We ran binary-encounter-Bethe (BEB) theory on G0W0 levels//ωB97X-D3(BJ) on gaseous In(OEt) (name: ethoxoindium) (remark: not checked against measurements) and found that its 10 eV total electron ionisation (EI) cross-section is 0.272 Å², its 12 eV total electron ionisation (EI) cross-section is 0.975 Å², its 15 eV total electron ionisation (EI) cross-section is 2.28 Å², its 20 eV total electron ionisation (EI) cross-section is 4.84 Å², its 30 eV total electron ionisation (EI) cross-section is 8.47 Å² and its 50 eV total electron ionisation (EI) cross-section is 11.7 Å².
We ran binary-encounter-Bethe (BEB) theory on G0W0 levels//ωB97X-D3(BJ) on gaseous Ga(SH) (name: (sulfanyl)gallium) (remark: not checked against measurements) and found that its 10 eV total electron ionisation (EI) cross-section is 0.335 Å², its 12 eV total electron ionisation (EI) cross-section is 1.18 Å², its 15 eV total electron ionisation (EI) cross-section is 2.54 Å², its 20 eV total electron ionisation (EI) cross-section is 4.51 Å², its 30 eV total electron ionisation (EI) cross-section is 6.71 Å² and its 50 eV total electron ionisation (EI) cross-section is 8.07 Å².
We ran binary-encounter-Bethe (BEB) theory on G0W0 levels//ωB97X-D3(BJ) on gaseous MoCl2(CO) (name: carbonyldichloromolybdenum) (remark: not checked against measurements; a ground state's spin is unsure) and found that its 10 eV total electron ionisation (EI) cross-section is 0.180 Å², its 12 eV total electron ionisation (EI) cross-section is 0.784 Å², its 15 eV total electron ionisation (EI) cross-section is 3.01 Å², its 20 eV total electron ionisation (EI) cross-section is 6.48 Å², its 30 eV total electron ionisation (EI) cross-section is 11.2 Å² and its 50 eV total electron ionisation (EI) cross-section is 14.7 Å².
When gaseous MoO2I (name: iododioxomolybdenum) is calculated with binary-encounter-Bethe (BEB) theory on G0W0 levels//ωB97X-D3(BJ) (remark: not checked against measurements), the 10 eV total electron ionisation (EI) cross-section is 0.0315 Å², the 12 eV total electron ionisation (EI) cross-section is 0.603 Å², the 15 eV total electron ionisation (EI) cross-section is 2.34 Å², the 20 eV total electron ionisation (EI) cross-section is 5.33 Å², the 30 eV total electron ionisation (EI) cross-section is 9.09 Å² and the 50 eV total electron ionisation (EI) cross-section is 11.9 Å².
When gaseous TeH(OtBu) (name: (tert-butoxo)hydridotellurium) is calculated with binary-encounter-Bethe (BEB) theory on G0W0 levels//ωB97X-D3(BJ) (remark: not checked against measurements), the 10 eV total electron ionisation (EI) cross-section is 0.548 Å², the 12 eV total electron ionisation (EI) cross-section is 1.38 Å², the 15 eV total electron ionisation (EI) cross-section is 3.49 Å², the 20 eV total electron ionisation (EI) cross-section is 7.79 Å², the 30 eV total electron ionisation (EI) cross-section is 13.8 Å² and the 50 eV total electron ionisation (EI) cross-section is 18.3 Å².
When gaseous IrO(OH) (name: hydroxooxoiridium) is calculated with binary-encounter-Bethe (BEB) theory on G0W0 levels//ωB97X-D3(BJ) (remark: not checked against measurements), the 10 eV total electron ionisation (EI) cross-section is 0.0717 Å², the 12 eV total electron ionisation (EI) cross-section is 0.634 Å², the 15 eV total electron ionisation (EI) cross-section is 1.67 Å², the 20 eV total electron ionisation (EI) cross-section is 3.69 Å², the 30 eV total electron ionisation (EI) cross-section is 6.45 Å² and the 50 eV total electron ionisation (EI) cross-section is 8.82 Å².
When gaseous ZnH(iPr) (name: hydrido(isopropyl)zinc) is calculated with binary-encounter-Bethe (BEB) theory on G0W0 levels//ωB97X-D3(BJ) (remark: not checked against measurements), the 10 eV total electron ionisation (EI) cross-section is 0.148 Å², the 12 eV total electron ionisation (EI) cross-section is 0.520 Å², the 15 eV total electron ionisation (EI) cross-section is 1.88 Å², the 20 eV total electron ionisation (EI) cross-section is 4.62 Å², the 30 eV total electron ionisation (EI) cross-section is 8.55 Å² and the 50 eV total electron ionisation (EI) cross-section is 11.7 Å².
We ran binary-encounter-Bethe (BEB) theory on G0W0 levels//ωB97X-D3(BJ) on gaseous BMeF (name: fluoro(methyl)boron) (remark: not checked against measurements) and found that its 10 eV total electron ionisation (EI) cross-section is 0.135 Å², its 12 eV total electron ionisation (EI) cross-section is 0.316 Å², its 15 eV total electron ionisation (EI) cross-section is 0.608 Å², its 20 eV total electron ionisation (EI) cross-section is 1.78 Å², its 30 eV total electron ionisation (EI) cross-section is 3.74 Å² and its 50 eV total electron ionisation (EI) cross-section is 5.49 Å².
When gaseous GeMe3(SiCl3) (name: trimethyl(trichlorosilyl)germane) is calculated with binary-encounter-Bethe (BEB) theory on G0W0 levels//ωB97X-D3(BJ) (remark: not checked against measurements), the 10 eV total electron ionisation (EI) cross-section is 0.0135 Å², the 12 eV total electron ionisation (EI) cross-section is 0.626 Å², the 15 eV total electron ionisation (EI) cross-section is 3.55 Å², the 20 eV total electron ionisation (EI) cross-section is 10.1 Å², the 30 eV total electron ionisation (EI) cross-section is 18.9 Å² and the 50 eV total electron ionisation (EI) cross-section is 25.4 Å².
When gaseous Si(OMe)3(acac) (name: (acetylacetonato)trimethoxysilane) is calculated with binary-encounter-Bethe (BEB) theory on Hartree-Fock orbitals with an ωB97M-V threshold (remark: not checked against measurements), the 10 eV total electron ionisation (EI) cross-section is 0.134 Å², the 12 eV total electron ionisation (EI) cross-section is 0.560 Å², the 15 eV total electron ionisation (EI) cross-section is 2.35 Å², the 20 eV total electron ionisation (EI) cross-section is 7.57 Å², the 30 eV total electron ionisation (EI) cross-section is 16.8 Å² and the 50 eV total electron ionisation (EI) cross-section is 25.5 Å².
We ran binary-encounter-Bethe (BEB) theory on G0W0 levels//ωB97X-D3(BJ) on gaseous HfCl3(NEt2) (name: trichloro(diethylamido)hafnium) (remark: not checked against measurements) and found that its 10 eV total electron ionisation (EI) cross-section is 0.0924 Å², its 12 eV total electron ionisation (EI) cross-section is 0.493 Å², its 15 eV total electron ionisation (EI) cross-section is 3.69 Å², its 20 eV total electron ionisation (EI) cross-section is 10.4 Å², its 30 eV total electron ionisation (EI) cross-section is 19.5 Å² and its 50 eV total electron ionisation (EI) cross-section is 26.7 Å².
When gaseous HfCp(NH2)3 (name: triamido(cyclopentadienyl)hafnium) is calculated with binary-encounter-Bethe (BEB) theory on G0W0 levels//ωB97X-D3(BJ) (remark: not checked against measurements), the 10 eV total electron ionisation (EI) cross-section is 0.763 Å², the 12 eV total electron ionisation (EI) cross-section is 2.37 Å², the 15 eV total electron ionisation (EI) cross-section is 5.47 Å², the 20 eV total electron ionisation (EI) cross-section is 11.1 Å², the 30 eV total electron ionisation (EI) cross-section is 18.8 Å² and the 50 eV total electron ionisation (EI) cross-section is 24.9 Å².
We ran binary-encounter-Bethe (BEB) theory on G0W0 levels//ωB97X-D3(BJ) on gaseous SbCl2(NHMe) (name: dichloro(methylamido)antimony) (remark: not checked against measurements) and found that its 10 eV total electron ionisation (EI) cross-section is 0.0318 Å², its 12 eV total electron ionisation (EI) cross-section is 0.666 Å², its 15 eV total electron ionisation (EI) cross-section is 2.92 Å², its 20 eV total electron ionisation (EI) cross-section is 7.01 Å², its 30 eV total electron ionisation (EI) cross-section is 12.4 Å² and its 50 eV total electron ionisation (EI) cross-section is 16.5 Å².
When gaseous CoI2 (name: cobalt diiodide) is calculated with binary-encounter-Bethe (BEB) theory on G0W0 levels//ωB97X-D3(BJ) (remark: not checked against measurements), the 10 eV total electron ionisation (EI) cross-section is 0.00490 Å², the 12 eV total electron ionisation (EI) cross-section is 1.43 Å², the 15 eV total electron ionisation (EI) cross-section is 4.03 Å², the 20 eV total electron ionisation (EI) cross-section is 7.37 Å², the 30 eV total electron ionisation (EI) cross-section is 11.3 Å² and the 50 eV total electron ionisation (EI) cross-section is 13.6 Å².
We ran binary-encounter-Bethe (BEB) theory on G0W0 levels//ωB97X-D3(BJ) on gaseous Si(iPr)F2 (name: difluoro(isopropyl)silicon) (remark: not checked against measurements) and found that its 10 eV total electron ionisation (EI) cross-section is 0.102 Å², its 12 eV total electron ionisation (EI) cross-section is 0.309 Å², its 15 eV total electron ionisation (EI) cross-section is 1.16 Å², its 20 eV total electron ionisation (EI) cross-section is 3.79 Å², its 30 eV total electron ionisation (EI) cross-section is 8.20 Å² and its 50 eV total electron ionisation (EI) cross-section is 12.1 Å².
When gaseous SnMe2(NH2)2 (name: diamidodimethyltin) is calculated with binary-encounter-Bethe (BEB) theory on G0W0 levels//ωB97X-D3(BJ) (remark: not checked against measurements), the 10 eV total electron ionisation (EI) cross-section is 0.146 Å², the 12 eV total electron ionisation (EI) cross-section is 0.935 Å², the 15 eV total electron ionisation (EI) cross-section is 2.68 Å², the 20 eV total electron ionisation (EI) cross-section is 6.52 Å², the 30 eV total electron ionisation (EI) cross-section is 11.7 Å² and the 50 eV total electron ionisation (EI) cross-section is 15.7 Å².
We ran binary-encounter-Bethe (BEB) theory on G0W0 levels//ωB97X-D3(BJ) on gaseous NI2 (name: nitrogen diiodide) (remark: not checked against measurements) and found that its 10 eV total electron ionisation (EI) cross-section is 0.142 Å², its 12 eV total electron ionisation (EI) cross-section is 1.41 Å², its 15 eV total electron ionisation (EI) cross-section is 3.62 Å², its 20 eV total electron ionisation (EI) cross-section is 6.71 Å², its 30 eV total electron ionisation (EI) cross-section is 10.3 Å² and its 50 eV total electron ionisation (EI) cross-section is 12.5 Å².
When gaseous IrF(CO)3 (name: tricarbonylfluoroiridium) is calculated with binary-encounter-Bethe (BEB) theory on G0W0 levels//ωB97X-D3(BJ) (remark: not checked against measurements), the 10 eV total electron ionisation (EI) cross-section is 0.146 Å², the 12 eV total electron ionisation (EI) cross-section is 0.815 Å², the 15 eV total electron ionisation (EI) cross-section is 2.08 Å², the 20 eV total electron ionisation (EI) cross-section is 4.77 Å², the 30 eV total electron ionisation (EI) cross-section is 9.68 Å² and the 50 eV total electron ionisation (EI) cross-section is 14.3 Å².
When gaseous SiFClBr (name: bromochlorofluorosilyl radical) is calculated with binary-encounter-Bethe (BEB) theory on G0W0 levels//ωB97X-D3(BJ) (remark: not checked against measurements), the 10 eV total electron ionisation (EI) cross-section is 0.0363 Å², the 12 eV total electron ionisation (EI) cross-section is 0.290 Å², the 15 eV total electron ionisation (EI) cross-section is 1.61 Å², the 20 eV total electron ionisation (EI) cross-section is 4.18 Å², the 30 eV total electron ionisation (EI) cross-section is 7.73 Å² and the 50 eV total electron ionisation (EI) cross-section is 10.5 Å².
We ran binary-encounter-Bethe (BEB) theory on G0W0 levels//ωB97X-D3(BJ) on gaseous Zn(SH)2 (name: bis(sulfanyl)zinc) (remark: not checked against measurements) and found that its 10 eV total electron ionisation (EI) cross-section is 0.0203 Å², its 12 eV total electron ionisation (EI) cross-section is 0.843 Å², its 15 eV total electron ionisation (EI) cross-section is 2.53 Å², its 20 eV total electron ionisation (EI) cross-section is 5.15 Å², its 30 eV total electron ionisation (EI) cross-section is 8.57 Å² and its 50 eV total electron ionisation (EI) cross-section is 11.0 Å².
When gaseous NiS (name: nickel monosulfide) is calculated with binary-encounter-Bethe (BEB) theory on G0W0 levels//ωB97X-D3(BJ) (remark: not checked against measurements), the 10 eV total electron ionisation (EI) cross-section is 0.280 Å², the 12 eV total electron ionisation (EI) cross-section is 1.04 Å², the 15 eV total electron ionisation (EI) cross-section is 2.21 Å², the 20 eV total electron ionisation (EI) cross-section is 3.73 Å², the 30 eV total electron ionisation (EI) cross-section is 5.79 Å² and the 50 eV total electron ionisation (EI) cross-section is 7.48 Å².
When gaseous SbS2 (name: antimony disulfide) is calculated with binary-encounter-Bethe (BEB) theory on G0W0 levels//ωB97X-D3(BJ) (remark: not checked against measurements), the 10 eV total electron ionisation (EI) cross-section is 0.214 Å², the 12 eV total electron ionisation (EI) cross-section is 1.46 Å², the 15 eV total electron ionisation (EI) cross-section is 3.95 Å², the 20 eV total electron ionisation (EI) cross-section is 7.21 Å², the 30 eV total electron ionisation (EI) cross-section is 11.0 Å² and the 50 eV total electron ionisation (EI) cross-section is 13.0 Å².
We ran binary-encounter-Bethe (BEB) theory on G0W0 levels//ωB97X-D3(BJ) on gaseous GaH2(NHMe) (name: dihydrido(methylamido)gallium) (remark: not checked against measurements) and found that its 10 eV total electron ionisation (EI) cross-section is 0.121 Å², its 12 eV total electron ionisation (EI) cross-section is 0.517 Å², its 15 eV total electron ionisation (EI) cross-section is 1.55 Å², its 20 eV total electron ionisation (EI) cross-section is 3.71 Å², its 30 eV total electron ionisation (EI) cross-section is 6.68 Å² and its 50 eV total electron ionisation (EI) cross-section is 9.12 Å².
When gaseous Co(EtCp)(OH) (name: (ethylcyclopentadienyl)(hydroxo)cobalt) is calculated with binary-encounter-Bethe (BEB) theory on Hartree-Fock orbitals with an ωB97M-V threshold (remark: not checked against measurements; its ionization threshold is unsure), the 10 eV total electron ionisation (EI) cross-section is 0.435 Å², the 12 eV total electron ionisation (EI) cross-section is 1.13 Å², the 15 eV total electron ionisation (EI) cross-section is 2.65 Å², the 20 eV total electron ionisation (EI) cross-section is 6.46 Å², the 30 eV total electron ionisation (EI) cross-section is 12.5 Å² and the 50 eV total electron ionisation (EI) cross-section is 18.0 Å².
When gaseous CoCl(CO) (name: carbonylchlorocobalt) is calculated with binary-encounter-Bethe (BEB) theory on G0W0 levels//ωB97X-D3(BJ) (remark: not checked against measurements), the 10 eV total electron ionisation (EI) cross-section is 0.0565 Å², the 12 eV total electron ionisation (EI) cross-section is 0.516 Å², the 15 eV total electron ionisation (EI) cross-section is 1.61 Å², the 20 eV total electron ionisation (EI) cross-section is 3.35 Å², the 30 eV total electron ionisation (EI) cross-section is 6.18 Å² and the 50 eV total electron ionisation (EI) cross-section is 8.86 Å².
When gaseous NiF(dmamp) (name: (1-dimethylamino-2-methyl-2-propoxo)fluoronickel) is calculated with binary-encounter-Bethe (BEB) theory on Hartree-Fock orbitals with an ωB97M-V threshold (remark: not checked against measurements; its ionization threshold is unsure), the 10 eV total electron ionisation (EI) cross-section is 0.0542 Å², the 12 eV total electron ionisation (EI) cross-section is 0.292 Å² and the 15 eV total electron ionisation (EI) cross-section is 1.33 Å².
We ran binary-encounter-Bethe (BEB) theory on G0W0 levels//ωB97X-D3(BJ) on gaseous PH2 (name: phosphorus dihydride) (remark: not checked against measurements) and found that its 10 eV total electron ionisation (EI) cross-section is 0.0142 Å², its 12 eV total electron ionisation (EI) cross-section is 0.305 Å², its 15 eV total electron ionisation (EI) cross-section is 1.08 Å², its 20 eV total electron ionisation (EI) cross-section is 2.30 Å², its 30 eV total electron ionisation (EI) cross-section is 3.85 Å² and its 50 eV total electron ionisation (EI) cross-section is 4.73 Å².
We ran binary-encounter-Bethe (BEB) theory on Hartree-Fock orbitals with an ωB97M-V threshold on gaseous BiO (name: bismuth monoxide) (remark: not checked against measurements) and found that its 10 eV total electron ionisation (EI) cross-section is 0.255 Å², its 12 eV total electron ionisation (EI) cross-section is 0.691 Å² and its 15 eV total electron ionisation (EI) cross-section is 1.68 Å².
When gaseous PMe2(SiMe3) (name: dimethyl(trimethylsilyl)phosphine) is calculated with binary-encounter-Bethe (BEB) theory on G0W0 levels//ωB97X-D3(BJ) (remark: not checked against measurements), the 10 eV total electron ionisation (EI) cross-section is 0.502 Å², the 12 eV total electron ionisation (EI) cross-section is 1.56 Å², the 15 eV total electron ionisation (EI) cross-section is 4.11 Å², the 20 eV total electron ionisation (EI) cross-section is 9.99 Å², the 30 eV total electron ionisation (EI) cross-section is 17.9 Å² and the 50 eV total electron ionisation (EI) cross-section is 23.4 Å².
When gaseous SeMe(NHtBu) (name: (tert-butylamido)(methyl)selenium) is calculated with binary-encounter-Bethe (BEB) theory on G0W0 levels//ωB97X-D3(BJ) (remark: not checked against measurements), the 10 eV total electron ionisation (EI) cross-section is 0.624 Å², the 12 eV total electron ionisation (EI) cross-section is 1.50 Å², the 15 eV total electron ionisation (EI) cross-section is 3.85 Å², the 20 eV total electron ionisation (EI) cross-section is 8.91 Å², the 30 eV total electron ionisation (EI) cross-section is 16.0 Å² and the 50 eV total electron ionisation (EI) cross-section is 21.4 Å².
We ran binary-encounter-Bethe (BEB) theory on G0W0 levels//ωB97X-D3(BJ) on gaseous PbMe2 (name: dimethyllead) (remark: not checked against measurements; too low, as an outer core shell is left out) and found that its 10 eV total electron ionisation (EI) cross-section is 0.694 Å², its 12 eV total electron ionisation (EI) cross-section is 1.62 Å², its 15 eV total electron ionisation (EI) cross-section is 3.13 Å², its 20 eV total electron ionisation (EI) cross-section is 6.00 Å², its 30 eV total electron ionisation (EI) cross-section is 9.51 Å² and its 50 eV total electron ionisation (EI) cross-section is 11.7 Å².
We ran binary-encounter-Bethe (BEB) theory on G0W0 levels//ωB97X-D3(BJ) on gaseous Mg(OH)(acac) (name: (acetylacetonato)(hydroxo)magnesium) (remark: not checked against measurements) and found that its 10 eV total electron ionisation (EI) cross-section is 0.120 Å², its 12 eV total electron ionisation (EI) cross-section is 0.875 Å², its 15 eV total electron ionisation (EI) cross-section is 2.53 Å², its 20 eV total electron ionisation (EI) cross-section is 6.66 Å², its 30 eV total electron ionisation (EI) cross-section is 12.9 Å² and its 50 eV total electron ionisation (EI) cross-section is 18.4 Å².